- CuIn5Al4F30 (001) surface (#2): r2SCAN+rVV10 ionization energy (IE) calculated with a semilocal XC functional 10.94 eV, electron affinity (semilocal DFT) 8.72 eV
- CsCdAlTe3 (#20): HSE06 calculated E_g 2.67 eV
- WMoO6 (P-6): r2SCAN enthalpy of formation -2.10 eV per atom
- cubic CsLiMoO4 (110) surface: r2SCAN+rVV10 ionization potential 6.92 eV
- Ac2O3 (P-3m1): r2SCAN+rVV10 calculated smallest valence-to-conduction band separation at the same k-point 4.26 eV
- YZrGe2 (#31): r2SCAN+rVV10 ρ_calc 6.60 g/cm³, ΔE vs. competing phases 29 meV per atom, cohesive energy (E_coh) 5.54 eV per atom, total density of states (TDOS) at E_F 0.42 per eV per atom
- Ruddlesden–Popper Ba3Sn2O7, neutral oxygen monovacancy, oxygen-rich environment: r2SCAN formation energy E_f 4.49 eV
- Ba3CaSn2RuO10 (001) surface (#2): r2SCAN (remark: on (001), with the saddle 1.24 eV below the gas) ΔE‡_diss from H2O(g) (r²SCAN) 0.00 eV
- Hf12N13 (I4/m): r2SCAN magnetic moment 0.00 μB per atom
- La2RuOs3 (#166): r2SCAN magnetic moment 0.14 μB per atom
- TlAgMgCdSe4 (01-12) surface (#156): r2SCAN (remark: perhaps lowered by a distortion) specific surface energy 0.16 J/m²
- Fe12O13 (#1): r2SCAN+U+rVV10 magnetic moment 0.00 μB per atom